First-principles data

We ran DFT (r2SCAN) on monoclinic Mn3NiSi4 [P21, monoclinic] and found that its lead of parallel spins over the best other order is -11 meV per magnetic atom.
When hexagonal FeRhO3 [P63/mmc, hexagonal] is calculated with r2SCAN+U, the lead of parallel spins over the best other order is -264 meV per magnetic atom.
When rhombohedral Fe6TeO12 [R-3, rhombohedral] is calculated with DFT (r2SCAN), the lead of parallel spins over the best other order is -274 meV per magnetic atom.
We ran DFT (r2SCAN) on hexagonal NbV2As3 [P-6m2, hexagonal] and found that its lead of parallel spins over the best other order is -92 meV per magnetic atom.
When monoclinic Na2Ni2(SO4)3 [C2/c, monoclinic] is calculated with r2SCAN+U, the lead of parallel spins over the best other order is -5.1 meV per magnetic atom.
We ran r2SCAN+U on CuHgO2 [P41212] and found that its lead of parallel spins over the best other order is -114 meV per magnetic atom.
We ran DFT (r2SCAN) on hexagonal Cr2CN [P63/mmc, hexagonal] and found that its lead of parallel spins over the best other order is -149 meV per magnetic atom.
We ran r2SCAN+U on monoclinic CuNi2CrO6 [P21/m, monoclinic] and found that its lead of parallel spins over the best other order is -36.7 meV per magnetic atom.
We ran r2SCAN+rVV10 on tetragonal LaScSb [I4/mmm, tetragonal] and found that its lead of parallel spins over the best other order is 5.6 meV per magnetic atom.
We ran r2SCAN+U on cubic NaCu3Mg2Ru2O12 [Pn-3, cubic] and found that its lead of parallel spins over the best other order is -64 meV per magnetic atom.
When monoclinic SrBiCoSbO6 [Pc, monoclinic] is calculated with r2SCAN+U, the lead of parallel spins over the best other order is -7 meV per magnetic atom.